First-principles data

compound & system & method & result \\
\hline
pre-reaction complex of the gas-phase ligand exchange WH$_2$(O)F$_2$ + BH$_3$ → WH$_3$(O)F + BH$_2$F & in the singlet electronic state & ωB97X-D3(BJ) & boron–fluorine distance for the bond that the reaction forms 3.03 Å; boron-fluorine bond order from Mayer analysis for the bond that the reaction forms 0.00 \\
transition structure for formation of NbBrF$_4$ and BBr$_2$F via gas-phase ligand exchange of NbF$_5$ with BBr$_3$ & on the singlet surface & ωB97X-D3(BJ) & forming B–F bond length 2.02 Å; Mayer bond order between the bond-forming B and F atoms 0.25 \\